Simulation summary

crystal  symmetry  system  functional  elastic constant C13 [GPa]  elastic constant C33 [GPa]  elastic constant C44 [GPa]  largest spin moment on one atom [μB]  Poisson's ratio (Hill average)  longitudinal speed of sound in a polycrystal [km/s]
Al3Fe2RhTa3  P-62m, #189  lattice parameters set to Hf3RhFe2Al3 values  DFT-r2SCAN  98.99  141.4  102.3  1.751  0.272  4.488